DFT results

TASK on r²SCAN geometries run on GaAs (F-43m) with F on 6.25% of the As sites (1.4×10²¹ cm⁻³), periodic array of neutral dopants, at the undoped r2SCAN lattice, site symmetry mm2, no spin-orbit coupling (remark: not checked against measurements; the host is distorted throughout the cell; one dopant per cell can't show mixed charge states) finished: number of free carriers per dopant in the host's bands = 0.00
r²SCAN run on GaSb (F-43m) with Bi on 3.12% of the Sb sites (5.5×10²⁰ cm⁻³), periodic array of neutral dopants, at the undoped r2SCAN+rVV10 lattice, no spin-orbit coupling (remark: not checked against measurements) finished: number of free carriers per dopant in the host's bands = 0.00
TASK on r²SCAN geometries run on Sb-doped GaN (P63mc, 6.25% of N sites substituted, 2.7×10²¹ cm⁻³), neutral dopants on a regular lattice, r2SCAN cell of the dopant-free crystal, SOC off (remark: not checked against measurements) finished: number of free carriers per dopant in the host's bands = 0.00
LAK on r²SCAN geometries run on Mo-doped rutile GeO₂ (P42/mnm) with 6.25% of the Ge sites substituted (2.2×10²¹ cm⁻³), neutral dopants on a regular lattice, r2SCAN cell of the dopant-free crystal, SOC off (remark: not checked against measurements; one dopant per cell can't show mixed charge states) finished: number of free carriers per dopant in the host's bands = 0.00
TASK on r²SCAN+rVV10 geometries run on 2H-MoSe2 (P63/mmc) with S on 6.25% of the Se sites (2.0×10²¹ cm⁻³), bulk layered crystal, periodic array of neutral dopants, at the undoped r2SCAN+rVV10 lattice, no spin-orbit coupling (remark: not checked against measurements) finished: number of free carriers per dopant in the host's bands = 0.00
TASK on r²SCAN geometries run on hafnium-doped TiO₂ in the anatase (I41/amd) structure (Hf on 3.12% of Ti sites, 9.1×10²⁰ Hf atoms per cm³), neutral dopants on a regular lattice, r2SCAN cell of the dopant-free crystal, SOC off (remark: not checked against measurements) finished: number of free carriers per dopant in the host's bands = 0.00
TASK on r²SCAN+rVV10 geometries run on 2H-MoTe₂ (space group P63/mmc) with Os replacing 4.17% of the Mo atoms (5.4×10²⁰ cm⁻³), no SOC, bulk layered, periodic neutral dopants at the undoped r2SCAN+rVV10 lattice constants, mm2 site (remark: not checked against measurements; one dopant per cell can't show mixed charge states) finished: number of free carriers per dopant in the host's bands = 0.00
TASK on r²SCAN geometries run on P-doped GaN (P63mc, 6.25% of N sites substituted, 2.7×10²¹ cm⁻³), neutral dopants on a regular lattice, r2SCAN cell of the dopant-free crystal, SOC off (remark: not checked against measurements) finished: number of free carriers per dopant in the host's bands = 0.00
TASK on r²SCAN+rVV10 geometries run on 2H-MoSe2 (P63/mmc) with O on 6.25% of the Se sites (2.0×10²¹ cm⁻³), bulk layered crystal, periodic array of neutral dopants, at the undoped r2SCAN+rVV10 lattice, no spin-orbit coupling (remark: not checked against measurements) finished: number of free carriers per dopant in the host's bands = 0.00
TASK on r²SCAN geometries run on AlSb (F-43m) with Si on 3.12% of the Al sites (5.4×10²⁰ cm⁻³), periodic array of neutral dopants, at the undoped r2SCAN+rVV10 lattice, no spin-orbit coupling (remark: not checked against measurements; one dopant per cell can't show mixed charge states) finished: number of free carriers per dopant in the host's bands = 0.00
r²SCAN run on Sn-doped rutile GeO₂ (P42/mnm) with 6.25% of the Ge sites substituted (2.2×10²¹ cm⁻³), neutral dopants on a regular lattice, r2SCAN cell of the dopant-free crystal, SOC off (remark: not checked against measurements) finished: number of free carriers per dopant in the host's bands = 0.00
LAK on r²SCAN geometries run on R3m InGaZnO₄ with 11.1% of the Ga atoms replaced by La (1.4×10²¹ cm⁻³), non-SOC calculation, crystal with distinct Ga and Zn layers, ordered array of charge-neutral dopants, undoped lattice constants from r2SCAN (remark: not checked against measurements) finished: number of free carriers per dopant in the host's bands = 0.00
TASK on r²SCAN geometries run on InP (F-43m) with Y on 6.25% of the In sites (1.2×10²¹ cm⁻³), periodic array of neutral dopants, at the undoped r2SCAN+rVV10 lattice, no spin-orbit coupling (remark: not checked against measurements) finished: number of free carriers per dopant in the host's bands = 0.00
LAK on r²SCAN+rVV10 geometries run on 2H-WSe₂ (space group P63/mmc) with S replacing 2.08% of the Se atoms (6.7×10²⁰ cm⁻³), layered bulk crystal, periodic neutral dopants, pristine r2SCAN+rVV10 cell, no SOC (remark: not checked against measurements) finished: number of free carriers per dopant in the host's bands = 0.00
LAK on r²SCAN geometries run on MgZnO₂ in space group Pmc2₁ doped to 2.6×10²¹ cm⁻³ with Nb on the Zn sublattice (12.5% of sites), chemically ordered alloy, supercell of neutral dopants, lattice constants from undoped r2SCAN, m dopant site, SOC not included (remark: not checked against measurements; the host is distorted throughout the cell; another form is close in energy, and other methods may prefer it; one dopant per cell can't show mixed charge states) finished: number of free carriers per dopant in the host's bands = 0.00
LAK on r²SCAN geometries run on hexagonal AlN (P63mc) in which S substitutes for 1.39% of the N (dopant concentration 6.7×10²⁰ cm⁻³), periodic neutral dopants, r2SCAN lattice of the undoped material, dopant site symmetry m, SOC not included (remark: not checked against measurements; one dopant per cell can't show mixed charge states) finished: number of free carriers per dopant in the host's bands = 0.00